Q: What does r²SCAN+rVV10 give for a lithium selenide (110) [Fm-3m]/strontium manganite (110) [Pm-3m] junction?
A: The work of separation is 0.85 J m⁻², the minimum interfacial distance is 1.79 angstrom and the interface dipole (ID) is -0.48 eV.

Q: What does r²SCAN+rVV10 give for Fd-3m Ge(110) on I-42d ZnSnAs2(110)?
A: The work of separation is 1.92 J m⁻², the minimum distance across the interface is 2.43 angstrom and the interfacial dipole step Δ<sub>dip</sub> is 0.16 eV.

Task: estimate the r²SCAN+rVV10 result for an yttrium monoselenide (100) [Fm-3m]/PrHg(100) [Pm-3m] junction.
Answer: work of separation 1.21 J m⁻², minimum interfacial distance 2.95 angstrom and contact potential difference Φ(YSe) − Φ(PrHg) -0.40 eV

Task: estimate the r²SCAN+rVV10 result for Fd-3m Si(110) on R-3c LaAlO3(10-14).
Answer: work of separation 2.07 J m⁻², minimum interfacial distance 1.75 angstrom and interface dipole (ID) 2.46 eV

Task: estimate the r²SCAN+rVV10 result for a NdPt<sub>2</sub>(111) [Fd-3m]/scandium disilicate (110) [C2/m] junction (remark: this method failed a lab check: work of separation).
Answer: work of separation 1.45 J m⁻²

Task: estimate the r²SCAN+rVV10 result for Im-3m Fe(110) on P-3m1 Ni2In3(01-11).
Answer: work of separation 2.84 J m⁻², minimum interfacial distance 2.37 angstrom and contact potential difference Φ(Fe) − Φ(Ni<sub>2</sub>In<sub>3</sub>) 0.77 eV

Q: What does r²SCAN+rVV10 give for Cmcm ScGe(111) on P63/mmc GaSe(0001) (remark: this method failed a lab check: work of separation)?
A: The work of separation is 0.40 J m⁻².

Q: What does r²SCAN+rVV10 give for a dizirconium silicide (001) [I4/mcm]/neodymium oxybromide (001) [P4/nmm] junction (remark: this method failed a lab check: work of separation)?
A: The work of separation is 0.84 J m⁻².